1. CaGeO3 [C2/c], neutral Ca interstitial, 40-atom cell: DFT-HSE06 maximum displacement of a host atom from its unrelaxed position 1.631 Å